Ge4NiPt3Ti4 (space group R3m, #160) was studied in DFT-PBEsol, where its E_form equals -0.84 eV per atom.
Pb4SSe2Te (space group Cm, #8) (+1% axial strain in the [001] direction) was studied in GFN1-xTB (tight binding), where its strain energy per atom equals 0.337 meV atom⁻¹ and its uniaxial stress (tension positive) equals 0.370 GPa.
Cu2GaZr (space group P4/mmm, #123) was studied in HSE12s, where its average DOS within approximately ±0.2 eV of the Fermi level equals 0.623 states/eV per atom and its mean carrier speed at the Fermi energy equals 4.329 10⁵ m/s.
Within DFT-HSE06, Sr2TiZrO6 (space group C2/m) is found to have an average volume per atom of 12.8 Å^3/atom.
BaLa2HfO6 (space group R3) (on the lattice of SrLa2HfO6) was studied in DFT-r2SCAN (remark: without LO-TO splitting), where its ω_max(Γ) equals 649 1/cm.
Within DFT-r2SCAN, MoNbW4 (space group C2/m, #12) (pressurized to 6 GPa) is found to have a first-shell Nb bond distance (max.) of 2.753 Å and a relative volume variation of -1.991 %.
CaGe2PtSi (space group I4mm, #107) was studied in DFT-r2SCAN, where its electrical resistivity at 300 K equals 22.6 μΩ·cm.
Within HSEsol, Ga3BN2P2 (space group P-4m2) (on the lattice of Al3BN2P2) is found to have a theoretical direct gap Eg,dir of 1.201 eV.
Within GW (G0W0@r2SCAN), Al6GaInN8 (space group P3m1, #156) is found to have a theoretical direct gap Eg,dir of 2.581 eV.
AlC2Hf (space group P4/mmm, #123) was studied in SevenNet-0 (machine-learned potential) (remark: without LO-TO splitting), where its ω_max(Γ) equals 802 1/cm.
Within rVV10, ZrSn2Se6 (space group P-3m1) is found to have a minimum optical phonon frequency ω_min at the Γ point (imaginary modes negative) of 19.05 1/cm.
Within DFT-r2SCAN, BaCa2P2 (space group P-3m1, #164) (+1.5% axial strain in the [11-20] direction) is found to have a minimum optical phonon frequency ω_min at the Γ point (imaginary modes negative) of 80.97 1/cm, an average electronic part of the relative permittivity of 6.085 and an isotropically averaged refractive index n(λ → ∞) of 2.467.
AlIn5Ni2Rh4 (space group I4/mmm, #139) (lattice fixed to that of Co4Ni2AlIn5) was studied in DFT-PBEsol, where its minimum optical phonon frequency ω_min at the Γ point (imaginary modes negative) equals 96.74 1/cm.
Cd2Zn2STe3 (space group Amm2) was studied in Stillinger-Weber (force field), where its average volume per atom equals 28.6 Å^3/atom.
Within MN15-L, AgSnTi (space group P6_3/mmc, #194) is found to have an average DOS within approximately ±0.2 eV of the Fermi level of 0.731 states/eV per atom.
Within DFT-r2SCAN, B3CHf4 (space group Pm-3m, #221) is found to have an average DOS within approximately ±0.2 eV of the Fermi level of 0.402 states/eV per atom.
LaNbO6Sr2 (space group C2/m, #12) was studied in DFT-PBEsol (remark: without LO-TO splitting), where its ω_max(Γ) equals 748 1/cm.
MgGa2SiN4 (space group I-42m) was studied in DFT-r2SCAN (remark: without LO-TO splitting), where its ω_max(Γ) equals 808 1/cm.
Within DFT-r2SCAN, C2Nb2Ta (space group Immm, #71) is found to have an average volume per atom of 13.1 Å^3/atom.
Within GW (G0W0@PBE), platinum disulfide (PtS2) (space group R-3m, #166) (ε_biax = -3.6% in the (0001) plane, all other strains zero) is found to have a theoretical direct gap Eg,dir of 1.341 eV.
MgO3Pt (space group R3c, #161) was studied in B3PW91, where its theoretical VBM–CBM gap equals 3.04 eV.
Within DFT-HSE06, Li2CdGeS2Se2 (space group C2) is found to have a theoretical direct gap Eg,dir of 2.869 eV.
Within DFT-HSE06, Br3PSr3 (space group Pm-3m, #221) (lattice fixed to that of Ca3PBr3) is found to have a theoretical direct gap Eg,dir of 1.884 eV.
AgPd3 (space group I4/mmm, #139) was studied in optB86b-vdW, where its average DOS within approximately ±0.2 eV of the Fermi level equals 1.408 states/eV per atom and its mean carrier speed at the Fermi energy equals 2.350 10⁵ m/s.